DFT results

[DFT-PBEsol] Ba3MoO6 (space group C2/m), under biaxial strain of +0.75% in the (001) plane: lowest optical-branch frequency at the BZ center (negative for an imaginary mode) = 48.93 cm⁻¹, relative permittivity εr (electronic contribution, averaged over directions) = 4.938, directionally averaged long-wavelength refractive index = 2.222
[PET-OMAD-S (machine-learned potential)] GaAl4NAs4 (space group Imm2), under 6 GPa: lowest optical-branch frequency at the BZ center (negative for an imaginary mode) = 56.70 cm⁻¹